Simulation summary

We ran r²SCAN+rVV10 on I2Mg2S (P-3c1) and found that its cell volume per atom is 27.4 Å³/atom. We ran HSE06+D3 on F5KO4W2 (C2/c) and found that its magnetic moment per atom is 0.00 μ_B/atom.